Calculated properties

CF$_{2}$ on hydroxylated α-Al$_{2}$O$_{3}$(0001) (5.1 terminal OH, 5.1 bridging OH per nm²), coverage 0.73 per nm², reacted: CHF2 (with H from the surface, on O) by ωB97M-V//r²SCAN+rVV10 (remark: not checked against measurements; other products may be lower) → reactive chemisorption energy, gas-phase reference (negative = exothermic) -2.99 eV
N$_{2}$O/Ni(111), clean surface, coverage 1.20 per nm², reacted: split into N2 (on Ni) and O (on Ni), 1 N-O bond opened by r²SCAN+rVV10 (remark: this method missed its lab check; other products may be lower) → reactive chemisorption energy, gas-phase reference (negative = exothermic) -3.65 eV